First-principles data

Task: estimate the result of a collision-limit estimate on ωB97M-V//PBE0-D3(BJ) for the gas-phase reaction CuCp(CNMe) → CuCp + CNMe (CNMe: methyl isocyanide) (remark: not checked against measurements; unsure, as CCSD(T) disagrees).
Answer: upper-limit estimate of log10(k$_∞$ / s⁻¹) at T = 200 °C -3.9, upper-limit estimate of log10(k$_∞$ / s⁻¹) at T = 300 °C -0.1 and upper-limit estimate of log10(k$_∞$ / s⁻¹) at T = 400 °C 2.6

Q: What does a collision-limit estimate on r2SCAN-D4//PBE0-D3(BJ) give for the gas-phase reaction SnPhCl3 → SnCl3 + Ph (remark: not checked against measurements)?
A: The upper-limit estimate of log10(k$_∞$ / s⁻¹) at T = 400 °C is -2.7.